Calculated properties

At the DFT-r2SCAN level, Ca1 In2 La1 (space group P4/mmm, no. 123) shows a real permittivity ε′ at 633 nm of -7.6 and an imaginary part of the dielectric function at 633 nm of 24.